{"compound": "layer of atomic N on the Mo/Si-terminated tetragonal MoSi2(110) surface", "system": "5.6 × 10¹⁴ N atoms/cm²", "method": "r²SCAN+rVV10 on rescaled rev-vdW-DF2 geometries", "remark": "the same calculation in rev-vdW-DF2 missed its lab check on pure metals", "mean adsorption energy per N atom (N taken from gaseous NH3 minus 3/2 H2, negative if exothermic) [eV]": 0.06}